r2SCAN meta-GGA gives an In atom (neighbours O at 2.07, 2.12, 2.13, 2.16 and 2.18 Å; nearest metal Zn at 3.19 Å; 4.91 Å from the defect) at an O vacancy holding one H (charge 0; as H on metal; the missing O was bonded to 2 In and 1 Zn; nearest metals In at 2.0 Å, In at 2.0 Å, Zn at 2.2 Å, Ga at 2.9 Å and Ga at 3.0 Å) in amorphous InGaZnO4 (a-InGaZnO4) (remark: a learned potential made the glass; it may ionize in a larger cell; this form is never the stable one in HSE06) an integrated s spin density within the atom's PAW sphere of 0.002 electrons, an atomic p spin population (PAW sphere) of 0.001 electrons and a d-orbital spin population in the atom's PAW sphere of 0.000 electrons.